## Au2Sr2AsPO8 (space group Amm2, no. 38)
r2SCAN+D3(BJ) results
average ε∞: 3.681
static refractive index n(0) averaged over directions: 1.919

## La3YIn4S12 (space group Pm)
r²SCAN results
average ε∞: 7.345
static refractive index n(0) averaged over directions: 2.710

## Sr2RbO6At (space group R-3, no. 148)
EV93 results
average ε∞: 3.287
static refractive index n(0) averaged over directions: 1.813
linear birefringence (e-ray index minus o-ray index): 0.044

## B3 beryllium monosulfide, at p = 3 GPa
r²SCAN results
average ε∞: 4.988
static refractive index n(0) averaged over directions: 2.233
linear birefringence (e-ray index minus o-ray index): 0.000